First-principles data

| Formula | Symmetry | Case | Theory | Remark | Result |
|---|---|---|---|---|---|
| BN | F-43m | S on N's site, charge +1, no free-carrier scattering, 1e20 defects/cm³ | r²SCAN + T-matrix and Boltzmann transport | this method missed its lab check on dopants that give free carriers; the defect's scattering is probably a little low | lattice thermal conductivity at 300 K (with only the defect's force-constant change) 693 W/(m K) |
| the gas-phase ion-pair formation e⁻ + SeH(NHMe) → SeH⁻ + NHMe⁺ (rearranged) + e⁻ | - | - | r²SCAN-D4//ωB97X-D3(BJ) | not checked against measurements | thermochemical threshold energy at 0 K 6.09 eV |
| amorphous mixed oxide of indium, gallium and zinc in the atomic proportions 1:2:1 | - | Ga atom (with a share of the trapped electrons; neighbours O at 1.84, 1.90 and 1.92 Å; nearest metal In at 2.67 Å; 1.55 Å from the defect) at an O vacancy holding one H (charge -1; as H on metal; the missing O was bonded to 2 In and 1 Ga; nearest metals Ga at 1.6 Å, In at 1.9 Å, In at 2.3 Å, In at 3.2 Å and Zn at 3.3 Å) | r²SCAN | such values missed their lab check; a learned potential made the glass; metals trap two of the electrons, and in HSE06 such forms are almost never as stable as charge +1 | quadrupole coupling C_Q of ⁷¹Ga 18.1 MHz; field-gradient asymmetry η 0.25 |
| dissociation of adsorbed CH₃CHI into adsorbed CH₃CH and I on Cu(111) | - | - | RPBE//rev-vdW-DF2 | - | activation barrier from the adsorbed reactant 0.15 eV |
| otherwise Cl-covered Si(001) with a (2×1) reconstruction | - | reaction H* + H* → H2(g) (recombinative desorption) at the two atoms of one dimer (Si-H and Si-H), 2.36 nm² cell | RPBE//r²SCAN+rVV10 | r2SCAN+rVV10 missed its lab check on barriers | activation barrier 2.52 eV; reverse barrier (from the adsorbed products) 0.62 eV |
| In–O bond cleavage in InF₂(H₂O)-OIn(OH)₂(H₂O) (a cluster model of In₂O₃) by HCl in aqueous solution | - | 3 further explicit waters, etchant at 1 mol/L, its parts already together, a path on which the metal first binds the new group | r²SCAN-D4/SMD//B3LYP-D4 | this method missed its lab check; the change with temperature is unreliable; the metal has fewer neighbors than in many solids, so may react far more easily than its film; the metal may hold too few waters; ωB97M-V's barriers on metals are below measured ones; forms with a further bridge, which can be much lower, were left out | log10 of the Eyring rate per bond in s⁻¹ (80 °C, 1 mol/L of preassociated etchant) 5.7 |
| a-C:H with 36 at.% H (modeled as C₉₆H₅₄) | - | one Kr atom | r²SCAN+rVV10 | not checked against measurements; the glass is a bond-switching model | solution energy at the lowest site (from the free gas, negative if bound, median over 5 cells) -0.30 eV; solution energy at the lowest site with zero-point energy (from the free gas, negative if bound, median over 5 cells) -0.28 eV |
| gas-phase reaction Si2H6 → SiH4 + SiH2 | - | - | transition-state theory on CCSD(T)//ωB97M-V with Lindemann falloff | the same calculation in ωB97M-V missed its lab check on main-group rates; the saddle lies below the separated products | log10 of an upper bound on the rate constant in s⁻¹ (300 °C, in 100 Pa of N2) -4.1 |